Simulation summary

a substitutional F impurity at a lattice site 1.8 Å beneath the (100) surface of Rh was studied in rev-vdW-DF2 (remark: metastable, as the impurity lies over 1 eV lower away from the site), where its z(F) − z(top atoms of clean surface) equals -2.36 Å, its displacement Δr of F from its nominal lattice site equals 0.54 Å, its nearest-neighbor F–Rh distance equals 2.34 Å, its Bader charge of the fluorine atom equals -0.66 e and its maximal displacement magnitude among host atoms equals 0.09 Å.
F in place of one Ru atom 3.0 Å below the Ru(10-10) surface was studied in rev-vdW-DF2, where its z(F) − z(top atoms of clean surface) equals -3.37 Å, its displacement Δr of F from its nominal lattice site equals 0.67 Å, its nearest-neighbor F–Ru distance equals 2.20 Å, its Bader charge of the fluorine atom equals -0.68 e and its maximal displacement magnitude among host atoms equals 0.08 Å.
F in place of one Mo atom 1.5 Å below the Si-terminated Mo3Si(110) surface (F relaxes off the site) was studied in rev-vdW-DF2 (remark: metastable, as the impurity lies lower away from the site), where its z(F) − z(top atoms of clean surface) equals 0.06 Å, its displacement Δr of F from its nominal lattice site equals 1.93 Å, its nearest-neighbor F–Mo distance equals 2.12 Å, its nearest-neighbor F–Si distance equals 2.44 Å, its Bader charge of the fluorine atom equals -0.75 e and its maximal displacement magnitude among host atoms equals 0.20 Å.
Within rev-vdW-DF2, subsurface interstitial F under the Al-terminated θ-CuAl2(001) surface (the most weakly bound atom of an adsorbed layer of 5.5 F atoms/nm² (4 per cell), with the others left on the surface, most stable site up to 2.15 Å deep) is found to have a z(F) − z(top atoms of clean surface) of -1.65 Å, a nearest-neighbor F–Al distance of 1.82 Å, a distance between F and its nearest F neighbour in the adsorbed layer of 2.73 Å and a Bader charge of the fluorine atom of -1.03 e.
the transition state for diffusion of F into the Cu(111) surface (2.0 F atoms/nm², between its most stable site on the surface and that up to 2.15 Å deep) was studied in rev-vdW-DF2, where its z(F) − z(top atoms of clean surface) equals -0.81 Å, its nearest-neighbor F–Cu distance equals 2.04 Å and its Bader charge of the fluorine atom equals -0.74 e.
Within rev-vdW-DF2, the transition state for F diffusion into Si-terminated CoSi$_2$(111) (the most weakly bound atom of an adsorbed layer of 4.0 F atoms/nm² (2 per cell), with the others left on the surface, between its most stable site up to 2.58 Å deep and that 2.58 to 5.16 Å deep) (remark: a whole plane shifted sideways, so it may depend on the slab's size; the saddle leads to a state with a displaced host atom) is found to have a z(F) − z(top atoms of clean surface) of -2.87 Å, a nearest-neighbor F–Si distance of 1.72 Å, a nearest-neighbor F–Co distance of 1.96 Å, a distance between F and its nearest F neighbour in the adsorbed layer of 5.65 Å and a Bader charge of the fluorine atom of -0.91 e.
F substituting for one Ni atom at a depth of 1.6 Å in Ni/Si-terminated NiSi(010) (axis convention b < a < c, F relaxes away from the substitutional site) was studied in rev-vdW-DF2 (remark: metastable, as the impurity lies over 1 eV lower away from the site), where its z(F) − z(top atoms of clean surface) equals -1.96 Å, its displacement Δr of F from its nominal lattice site equals 1.00 Å, its nearest-neighbor F–Si distance equals 1.74 Å, its nearest-neighbor F–Ni distance equals 2.11 Å, its Bader charge of the fluorine atom equals -0.91 e and its maximal displacement magnitude among host atoms equals 0.35 Å.
Within rev-vdW-DF2, Si/Ti-terminated TiSi(210) with one Ti atom 0.4 Å below the surface replaced by F (axes b < c < a, F relaxes off the site) is found to have a z(F) − z(top atoms of clean surface) of 0.75 Å, a displacement Δr of F from its nominal lattice site of 2.29 Å, a nearest-neighbor F–Si distance of 1.76 Å, a nearest-neighbor F–Ti distance of 2.16 Å, a Bader charge of the fluorine atom of -0.86 e and a maximal displacement magnitude among host atoms of 0.23 Å.
Within rev-vdW-DF2, the transition state for diffusion of F into the Si-terminated C54-TiSi2(111) surface (axes a < b < c, 1.5 F atoms/nm², between its most stable site up to 2.15 Å deep and that 2.15 to 4.3 Å deep) (remark: the clean surface is partly reconstructed) is found to have a z(F) − z(top atoms of clean surface) of -2.40 Å, a nearest-neighbor F–Si distance of 1.78 Å, a nearest-neighbor F–Ti distance of 1.95 Å and a Bader charge of the fluorine atom of -0.94 e.
F in place of one Mo atom 2.4 Å below the Si-terminated hexagonal MoSi2(10-11) surface (F relaxes off the site) was studied in rev-vdW-DF2 (remark: metastable, as the impurity lies over 1 eV lower away from the site), where its z(F) − z(top atoms of clean surface) equals -1.47 Å, its displacement Δr of F from its nominal lattice site equals 1.10 Å, its nearest-neighbor F–Si distance equals 1.79 Å, its Bader charge of the fluorine atom equals -0.93 e and its maximal displacement magnitude among host atoms equals 0.62 Å.
a single F-for-Al substitution in the surface plane of Al$_3$Sc(111) with mixed Al/Sc termination (F moves off-site on relaxation) was studied in rev-vdW-DF2, where its z(F) − z(top atoms of clean surface) equals 1.06 Å, its displacement Δr of F from its nominal lattice site equals 2.37 Å, its nearest-neighbor F–Al distance equals 1.83 Å, its nearest-neighbor F–Sc distance equals 2.08 Å, its Bader charge of the fluorine atom equals -0.89 e and its maximal displacement magnitude among host atoms equals 0.20 Å.
Within rev-vdW-DF2, F in place of one Si atom 3.5 Å below the Ni-terminated δ-Ni2Si(100) surface (axes b < a < c) is found to have a z(F) − z(top atoms of clean surface) of -3.47 Å, a displacement Δr of F from its nominal lattice site of 0.41 Å, a nearest-neighbor F–Ni distance of 2.07 Å, a Bader charge of the fluorine atom of -0.72 e and a maximal displacement magnitude among host atoms of 0.33 Å.
Within rev-vdW-DF2, F substituting for one Al atom at a depth of 4.2 Å in Al/Ru-terminated RuAl(110) is found to have a z(F) − z(top atoms of clean surface) of -4.20 Å, a displacement Δr of F from its nominal lattice site of 0.53 Å, a nearest-neighbor F–Ru distance of 2.25 Å, a nearest-neighbor F–Al distance of 2.58 Å, a Bader charge of the fluorine atom of -0.66 e and a maximal displacement magnitude among host atoms of 0.12 Å.
one F-for-Si substitution 3.1 Å deep in PtSi(011) with Si termination (indices refer to a cell with b < a < c) was studied in rev-vdW-DF2, where its z(F) − z(top atoms of clean surface) equals -3.26 Å, its displacement Δr of F from its nominal lattice site equals 0.61 Å, its nearest-neighbor F–Pt distance equals 2.25 Å, its Bader charge of the fluorine atom equals -0.68 e and its maximal displacement magnitude among host atoms equals 0.37 Å.
Within rev-vdW-DF2, Al-terminated Al$_3$Ti(110) with one Ti atom 4.0 Å below the surface replaced by F (F moves off-site on relaxation) is found to have a z(F) − z(top atoms of clean surface) of -3.40 Å, a displacement Δr of F from its nominal lattice site of 1.36 Å, a nearest-neighbor F–Al distance of 1.93 Å, a Bader charge of the fluorine atom of -1.04 e and a maximal displacement magnitude among host atoms of 0.25 Å.
F in place of one Ni atom in the top plane of the ferromagnetic Ni(111) surface (F moves off-site on relaxation) was studied in rev-vdW-DF2, where its z(F) − z(top atoms of clean surface) equals 1.38 Å, its displacement Δr of F from its nominal lattice site equals 2.10 Å, its nearest-neighbor F–Ni distance equals 1.92 Å, its Bader charge of the fluorine atom equals -0.64 e, its change in the slab's magnetic moment equals -0.2 μB and its maximal displacement magnitude among host atoms equals 0.07 Å.
subsurface F_i beneath Al/Ir-terminated IrAl(110) (2.0 × 10¹⁴ F atoms/cm², most stable position down to a depth of 2.15 Å) was studied in rev-vdW-DF2 (remark: a whole plane shifted sideways, so it may depend on the slab's size), where its z(F) − z(top atoms of clean surface) equals -1.19 Å, its nearest-neighbor F–Al distance equals 1.87 Å, its nearest-neighbor F–Ir distance equals 2.26 Å and its Bader charge of the fluorine atom equals -0.93 e.
F substituting for one Co atom at a depth of 4.3 Å in Co/Si-terminated CoSi(100) was studied in rev-vdW-DF2, where its z(F) − z(top atoms of clean surface) equals -4.96 Å, its displacement Δr of F from its nominal lattice site equals 0.77 Å, its nearest-neighbor F–Si distance equals 1.82 Å, its Bader charge of the fluorine atom equals -0.95 e and its maximal displacement magnitude among host atoms equals 0.16 Å.
Within rev-vdW-DF2, F_Si in IrSi(011) (Si-terminated, top-plane site) (axis convention b < a < c, F relaxes away from the substitutional site) (remark: metastable, as a structure with a displaced host atom lies lower) is found to have a z(F) − z(top atoms of clean surface) of 0.48 Å, a displacement Δr of F from its nominal lattice site of 0.84 Å, a nearest-neighbor F–Ir distance of 2.16 Å, a Bader charge of the fluorine atom of -0.62 e and a maximal displacement magnitude among host atoms of 0.28 Å.
Within rev-vdW-DF2, W(110) with subsurface interstitial F (5.3 F/nm² adlayer (3 per cell), weakest-bound atom placed in its most stable position 2.15 to 4.3 Å beneath the surface, all others adsorbed) is found to have a z(F) − z(top atoms of clean surface) of -3.64 Å, a nearest-neighbor F–W distance of 2.04 Å, a distance between F and its nearest F neighbour in the adsorbed layer of 5.70 Å and a Bader charge of the fluorine atom of -0.83 e.
N-terminated ε-TaN(10$\bar{1}$1) with one Ta atom 0.9 Å below the surface replaced by F (F moves off-site on relaxation) was studied in rev-vdW-DF2 (remark: metastable, as the impurity lies over 1 eV lower away from the site), where its z(F) − z(top atoms of clean surface) equals 0.23 Å, its displacement Δr of F from its nominal lattice site equals 2.24 Å, its nearest-neighbor F–Ta distance equals 2.14 Å, its nearest-neighbor F–N distance equals 2.42 Å, its Bader charge of the fluorine atom equals -0.72 e and its maximal displacement magnitude among host atoms equals 1.18 Å.
Within rev-vdW-DF2, F adsorbed on Al/Co-terminated CoAl(110) (1.5 F/nm², most stable site) is found to have a z(F) − z(top atoms of clean surface) of 1.43 Å, a nearest-neighbor F–Al distance of 1.80 Å, a nearest-neighbor F–Co distance of 2.11 Å and a Bader charge of the fluorine atom of -0.84 e.
Within rev-vdW-DF2, F substituting for one Al atom at a depth of 5.5 Å in Al-terminated γ-TiAl(110) (Miller indices refer to the four-atom cell, F relaxes away from the lattice site) is found to have a z(F) − z(top atoms of clean surface) of -5.54 Å, a displacement Δr of F from its nominal lattice site of 1.21 Å, a nearest-neighbor F–Ti distance of 2.15 Å, a Bader charge of the fluorine atom of -0.86 e and a maximal displacement magnitude among host atoms of 0.09 Å.
Within rev-vdW-DF2, the saddle point for F migration into the Al/Rh-terminated (110) surface of RhAl (1.3 F atoms/nm², between its most stable site on the surface and that 2.15 to 4.3 Å deep) is found to have a z(F) − z(top atoms of clean surface) of -2.90 Å, a nearest-neighbor F–Al distance of 1.85 Å, a nearest-neighbor F–Rh distance of 2.07 Å and a Bader charge of the fluorine atom of -0.96 e.